crystal, system, method, remark, result
amorphous indium gallium oxide with an atomic In:Ga ratio of 1:2, nearest metal to an H on metal at an O vacancy holding two H (charge 0), LAK on r2SCAN geometries, such values missed their lab check; a learned potential made the glass; some sites include a lasting rearrangement of the glass, "site-averaged magnitude of the ⁷¹Ga NMR quadrupolar coupling C_Q (15 such Ga sites) 29.0 MHz; smallest magnitude of the ⁷¹Ga quadrupole coupling constant C_Q over 15 sites where the metal is Ga 16.1 MHz; upper end of the range of unsigned ⁷¹Ga quadrupole couplings C_Q at 15 such gallium sites 43.0 MHz; 1σ variability of the ⁷¹Ga QCC magnitude (C_Q) among 15 Ga sites 8.7 MHz; average absolute C_Q of ⁷¹Ga, 6 sites with 3 O and 1 H neighbours 30.2 MHz; average absolute C_Q of ⁷¹Ga, 9 sites with 4 O and 1 H neighbours 28.2 MHz"
non-crystalline In–Ga–Zn oxide with [In]:[Ga]:[Zn] = 2:1:1, metal with a share of the trapped electrons at an O vacancy (charge 0), LAK on r2SCAN geometries, such values missed their lab check; a learned potential made the glass; some sites may ionize in a larger cell, upper end of the range of unsigned ⁷¹Ga quadrupole couplings C_Q at 21 such gallium sites 33.2 MHz; 1σ variability of the ⁷¹Ga QCC magnitude (C_Q) among 21 Ga sites 5.6 MHz; mean absolute quadrupolar coupling constant C_Q (e²qQ/h) of ⁷¹Ga over the 18 sites with 3 O neighbours 20.6 MHz; mean absolute quadrupolar coupling constant C_Q (e²qQ/h) of ⁷¹Ga over the 3 sites with 4 O neighbours 17.4 MHz
amorphous gallium zinc oxide with an atomic Ga:Zn ratio of 2:1, metal atom (of those within 4 Å) whose 1s level changes most at an O vacancy (charge +2), LAK on r2SCAN geometries, such values missed their lab check; a learned potential made the glass; some sites include a lasting rearrangement of the glass, site-averaged magnitude of the ⁷¹Ga NMR quadrupolar coupling C_Q (22 such Ga sites) 27.0 MHz; smallest magnitude of the ⁷¹Ga quadrupole coupling constant C_Q over 22 sites where the metal is Ga 13.4 MHz; upper end of the range of unsigned ⁷¹Ga quadrupole couplings C_Q at 22 such gallium sites 56.9 MHz; 1σ variability of the ⁷¹Ga QCC magnitude (C_Q) among 22 Ga sites 10.7 MHz